| Crystal | Space group | Theory | Result |
|---|---|---|---|
| TiSb3P | Pm | GGA-PBEsol | mean distance from P to its 2 nearest neighbours 2.424 Å; mean distance from Sb to its 2 nearest neighbours 2.845 Å |
| Rb4K4Ag4As3P | Cm | HSE | mean distance from P to its 2 nearest neighbours 2.453 Å; mean distance from As to its 2 nearest neighbours 2.546 Å |